Computed values

Within r²SCAN, a (100)-oriented surface of ZrTi5N4 in #12 (remark: on the Ti2N side of (100), next to Ti) is found to have an energy of H2O's fragments side by side in r2SCAN of -2.85 eV.